We ran PBE0-D3(BJ) on r2SCAN+rVV10 geometries on the reaction Ta-O + H2O → Ta-OH + H-O of one molecule with one Ta-O bond in amorphous-phase Ta2O5 (lowest among the bonds of this kind examined) (remark: barely checked against measurements; a learned potential made the glass; probably about 0.2 eV too low, to judge by coupled cluster on molecules; the search is unsure in glasses with a metal; the attacked bond doesn't fully break) and found that its ETS (vs. free gas + empty glass) is -0.23 eV. We ran HSE06 on r2SCAN geometries on a Ga atom (bonded to 4 O; 3.88 Å from the defect) at an O vacancy (charge 0; the missing O was bonded to 1 Ga and 3 Zn; nearest metals Zn at 1.5 Å, Ga at 1.7 Å, Zn at 2.0 Å, Zn at 3.1 Å and Zn at 3.2 Å) in amorphous ternary oxide containing gallium and zinc in a mole ratio of 1 to 2 (remark: such values missed their lab check; a learned potential made the glass) and found that its C_Q(⁷¹Ga) is 17.9 MHz. When the dissociation step *SiH3CH3 → *CH3 + *SiH3 on the (0001) facet of Ti5Si3 terminated by both Si and Ti is calculated with RPBE//rev-vdW-DF2 (remark: its magnetic state may differ from rev-vdW-DF2's; the program warned about an electronic state; it probably has a faster way to split), the forward activation barrier from the adsorbed reactant is 1.29 eV. We ran PBEsol on polar orthorhombic (Pca21) HfO2 (in-plane lattice fixed to the polar phase's (011) plane at -1% biaxial strain, most stable orientation of this phase) (remark: not checked against measurements) and found that its pseudocubic lattice parameter, shortest axis is 5.019 angstrom, its second-longest pseudocubic lattice parameter is 5.036 angstrom and its longest pseudocubic lattice parameter is 5.176 angstrom. We ran ωB97X-D3(BJ) on gaseous In(O)H⁺ (doublet, cation of: hydridooxoindium) and found that its zero point energy (ZPE) is 0.227 eV. When a Zn atom (bonded to 3 O; to 4 O without the defect; 2.39 Å from the defect) at an O vacancy holding one H (charge +1; as H on metal; the missing O was bonded to 4 Zn; nearest metals Zn at 1.7 Å, Zn at 2.0 Å, Zn at 2.4 Å, Zn at 2.6 Å and Zn at 3.4 Å) in amorphous In-Zn oxide (In:Zn = 1:3) is calculated with LAK on r2SCAN geometries (remark: such values missed their lab check; a learned potential made the glass; includes a lasting rearrangement of the glass), the C_Q (e²qQ/h) of ⁶⁷Zn is 51.0 MHz. We ran HSE06 on r2SCAN geometries on a Zn atom (neighbours O at 1.91, 2.00 and 2.03 Å; nearest metal Zn at 2.90 Å; 2.0 Å from the defect) at an O vacancy (charge +1; the missing O was bonded to 2 Ga and 2 Zn; nearest metals Ga at 1.8 Å, Zn at 2.0 Å, Zn at 2.3 Å, Ga at 2.4 Å and Ga at 3.6 Å) in amorphous InGaZnO4 quenched at 3 K/ps (remark: a learned potential made the glass; this form is never the stable one in HSE06) and found that its s-projected atomic spin population (PAW sphere) is 0.020 electrons, its α minus β p-electron population in the atom's PAW sphere is 0.030 electrons and its d component of the site-projected spin magnetisation (PAW sphere) is 0.016 electrons. When the reaction 2 N(surface) + 3 H2O(g) → 3 O(surface) + 2 NH3(g) on initially bare β-Si3N4(10-10), after replacing 2 N by 3 O at 0.8 places per nm² (1.32 nm² cell) is calculated with RPBE//r2SCAN+rVV10 (remark: not checked against measurements; a rebuilt layer, which a real surface needn't reach), the mean reaction energy between zero coverage and this coverage is -6.52 eV.